Compound & Symmetry & Functional & Result \\
\hline
Ni₈Sn₃Zn₅ & Pm-3m, cubic & DFT-r2SCAN & density 9.22 g/cc; energy above the convex hull of competing phases 65 meV/atom; cohesive energy of the solid 3.57 eV/atom; total density of states (TDOS) at E_F 0.48 per eV per atom \\
Cs2Pt3S4 & Fmmm & r²SCAN+rVV10 & density 6.89 g/cc; energy above the convex hull of competing phases -18 meV/atom; cohesive energy of the solid 4.46 eV/atom \\
CNNa₃O & R3m, rhombohedral & DFT-r2SCAN & density 2.04 g/cc; energy above the convex hull of competing phases 99 meV/atom; cohesive energy of the solid 3.90 eV/atom \\
CdCl₄Li₂ & Cm, monoclinic & r²SCAN+rVV10 & density 2.93 g/cc; cohesive energy of the solid 3.20 eV/atom \\